Computed values

Task: estimate the DFT-r2SCAN result for hexagonal V₄GaSiN₂ [No. 187].
Answer: average volume per atom 11.4 Å3/atom

Task: estimate the r2SCAN+rVV10 result for monoclinic Tl₃La₂BiTe₆ [No. 12].
Answer: Bi–Te nearest-neighbor distance 3.16 Å, La–Te nearest-neighbor distance 3.22 Å and Tl–Te nearest-neighbor distance 3.43 Å